Computed values

Compound & Symmetry & Theory & Result \\
\hline
V₆Zn₇ & R3̄m & r²SCAN & energy above hull 43 meV/atom \\
KTl₃Np₂Te₆ & C2/m & r²SCAN+rVV10 & energy above hull 71 meV/atom \\
Ca2BiZrO6 & R3 & r²SCAN & energy above hull 67 meV/atom; cohesive energy 5.66 eV/atom; formation energy with spin-orbit coupling -2.690 eV/atom \\
Tl₂MnSiS₄ & P1̄ & r²SCAN+rVV10 & energy above hull 25 meV/atom; cohesive energy 3.93 eV/atom; density 5.14 g/cm³; formation energy with spin-orbit coupling -0.730 eV/atom \\
Sm₂OS₂ & P2₁/c & r²SCAN & energy above hull 4 meV/atom \\
PuI4 & P-1 & r²SCAN+rVV10 & energy above hull 75 meV/atom \\
NaBa3O2 & Cmcm & r²SCAN+rVV10 & energy above hull 51 meV/atom; states at Fermi level 0.25 per eV per atom; unenhanced Sommerfeld coefficient 3.48 mJ/(mol K²) \\
K₈I₃Cl₄ & C2/m & r²SCAN+rVV10 & energy above hull 69 meV/atom; cohesive energy 2.96 eV/atom; density 2.37 g/cm³; formation energy with spin-orbit coupling -1.823 eV/atom \\
Rb₃Cu₂MgCl₉ & P3̄m1 & r²SCAN & energy above hull 42 meV/atom \\
Na₂ThNpN₄ & P2/m & r²SCAN & energy above hull 15 meV/atom \\
AgIn8Ga2 & Immm & r²SCAN & energy above hull 86 meV/atom \\
VCu₃Zn₂ & P4/mmm & r²SCAN & energy above hull 43 meV/atom \\
Sr₃Fe(CN)₃ & P3̄ & r²SCAN & energy above hull 0.0 meV/atom; cohesive energy 5.37 eV/atom; density 3.71 g/cm³ \\
TaMn₃ & P3m1 & r²SCAN & energy above hull 27 meV/atom \\
ZnIn₆Ga & Amm2 & r²SCAN & energy above hull 95 meV/atom \\
TiNi₂Pt₉ & P4/mmm & r²SCAN & energy above hull 22 meV/atom; states at Fermi level 0.97 per eV per atom; unenhanced Sommerfeld coefficient 27.5 mJ/(mol K²) \\
NbO2 & P21/c & r²SCAN & energy above hull 43 meV/atom \\
FrMn₂F₆ & Imma & r²SCAN+U & energy above hull 0.0 meV/atom; density 4.92 g/cm³; formation energy with spin-orbit coupling -2.958 eV/atom \\
MnRuP & Pm & r²SCAN & energy above hull 250 meV/atom; cohesive energy 4.73 eV/atom; states at Fermi level 0.45 per eV per atom; unenhanced Sommerfeld coefficient 3.15 mJ/(mol K²); density 8.02 g/cm³ \\
La₂Ag₃ & Cmcm & r²SCAN & energy above hull 17 meV/atom; cohesive energy 3.56 eV/atom; states at Fermi level 0.84 per eV per atom; unenhanced Sommerfeld coefficient 9.90 mJ/(mol K²); density 7.56 g/cm³ \\
TaNb₄Mn₅ & P4/mmm & r²SCAN & energy above hull 50 meV/atom \\
CeAlH₆ & R3̄ & r²SCAN & energy above hull 0.0 meV/atom; cohesive energy 3.10 eV/atom; density 3.91 g/cm³ \\
V₂CrZn & P4/mmm & r²SCAN & energy above hull 75 meV/atom \\
Sr₅Ge₂P & I4/mcm & r²SCAN & energy above hull 46 meV/atom; cohesive energy 3.32 eV/atom; density 4.08 g/cm³ \\
BaLa₂CoS₅ & I4/mcm & r²SCAN & energy above hull 0.0 meV/atom \\
RbCl2F8 & C2/m & r²SCAN & energy above hull 46 meV/atom; cohesive energy 2.04 eV/atom; density 2.94 g/cm³ \\
yttrium monochloride & R3̄m & r²SCAN+rVV10 & energy above hull 40 meV/atom; cohesive energy 4.65 eV/atom; density 3.76 g/cm³ \\
Fe₃CoPd₁₂ & P4/mmm & r²SCAN & energy above hull 21 meV/atom; states at Fermi level 0.62 per eV per atom; unenhanced Sommerfeld coefficient 23.5 mJ/(mol K²) \\
Cs₃Ge₂H₄ & C2/c & r²SCAN+rVV10 & energy above hull 81 meV/atom; cohesive energy 2.39 eV/atom; density 3.08 g/cm³ \\
Ti2TaO6 & P42nm & r²SCAN+U & energy above hull 1 meV/atom; formation energy with spin-orbit coupling -3.257 eV/atom \\
K₂NaUTe₄ & P2/m & r²SCAN+rVV10 & energy above hull 54 meV/atom \\
Mg₄In₁₅Sn & P4/mmm & r²SCAN & energy above hull 43 meV/atom \\